Simulation summary

[PBEsol] trigonal Al2NiTi [P3m1, No. 156]: ρ × λ (directional average) = 19.60 10⁻¹⁶ Ω m², bulk resistivity × MFP, basal plane = 23.82 10⁻¹⁶ Ω m², product of resistivity and electron mean free path along the c direction = 14.47 10⁻¹⁶ Ω m², ν_H = 0.376, v_L (polycrystal) = 5.871 km s⁻¹, polycrystalline shear wave velocity = 2.617 km s⁻¹